PBE+D3 predicts that zincblende AlAs (#216) (under 2 GPa pressure) has a directionally averaged hole effective mass (harmonic mean) of 0.245 mₑ.
MS2 predicts that tetragonal ordered Cd0.5Zn0.5Te (#115) has a directionally averaged hole effective mass (harmonic mean) of 0.198 mₑ.
DFT (LDA) predicts that sphalerite ZnTe (under 1.5 GPa pressure) has a directionally averaged hole effective mass (harmonic mean) of 0.190 mₑ. As measured, ZnTe (zincblende, F-43m) at ambient pressure has a hole mass of 0.65 m_e (300 K).
GLLB-SC predicts that CaF2 (Fm-3m) (+1% biaxial strain in the (111) plane) has a directionally averaged hole effective mass (harmonic mean) of 1.000 mₑ.